DFT results

## wz-AlN:Zn,Si with 8.33% Zn and 8.33% Si as percentages of all cation sites, relaxed lattice parameters and positions (zero stress), one Al₄₀Zn₄Si₄N₄₈ SQS, no configurational averaging
HSE06 hybrid DFT results
open-circuit LA velocity along c, vL^D: 10.63 km/s

## clean (110)-oriented RuAl surface, Cl atom (bonded to W, and to Ru of the surface; one of 2 alike) of intact adsorbed WCl6, surface coverage 1.00 nm⁻²
r2SCAN ΔSCF on r2SCAN+rVV10 geometries results
remark: its lab check passed, but had no case like this; at best metastable, as a reacted form is lower
EB(Cl 2p3/2) (EF = 0, calibrated to one experimental line): 198.76 eV

## low-density amorphous InGaZnO₄ (5.53 g/cm³), O atom (neighbours Ga at 1.86 Å (which has 4 O), In at 2.20 Å (6 O), In at 2.22 Å (5 O), In at 2.29 Å (5 O)), no defects, quench #1
r2SCAN ΔSCF results
remark: not checked against measurements; a learned potential made the glass
ΔEB(O 1s) with respect to the pristine-film O average: 0.39 eV

## interstitial H near the interface of amorphous Al2O3 on bixbyite In2O3(001), 7.3 Å into the bixbyite In2O3 from interface 1, bonded to 1 O at charge +1, bonded to 2 In at charge -1
HSE06 hybrid DFT results
remark: one site in one model; shallow levels aren't counted; its depth differs with its charge
thermodynamically stable charge state for all Fermi levels in the gap of bixbyite In₂O₃: 1 e

## wz-GaN:Mg,W with 6.25% Mg and 2.08% W as percentages of all cation sites, zero stress, single Ga₄₄Mg₃WN₄₈ SQS, monodomain state
DFT (PBEsol) results
remark: not checked against measurements
piezoelectric stress coefficient e33: 0.83 C m⁻²
piezoelectric stress coefficient e31: -0.44 C m⁻²
piezoelectric stress coefficient e15: -0.28 C m⁻²
effective thin-film piezoelectric coefficient e31,f: -0.66 C m⁻²

## an adatom of Bi on free-standing monolayer 2H-MoS2
r2SCAN+rVV10+SOC results
remark: such values missed their lab check
(−/0) charge transition level above the VBM: 2.23 eV
(−/0) charge transition level below the CBM: -0.50 eV
ε(0/-1) vs. vacuum: -3.90 eV

## aqueous Si(OSiH₃)(OH)₂-OSiH₃ + OH⁻ reaction (Si–O cleavage, SiO₂ cluster model), plus 3 explicit H2O, etchant conc. 1 M, proceeding associatively
DLPNO-CCSD(T)/CBS//B3LYP-D4 plus ωB97M-V/SMD solvation results
remark: this method missed its lab check; the change with temperature is unreliable
log₁₀(k_TST/s⁻¹) per bond (80 °C, [etchant] = 1 M): 4.1

## pre-reaction complex of the gas-phase ligand exchange CuI + Si₂H₆ → CuH + SiH₃SiH₂I, singlet state
ωB97M-V//ωB97X-D3(BJ) results
remark: not checked against measurements
enthalpy at 298 K with respect to the infinitely separated reactants: -89.3 kJ/mol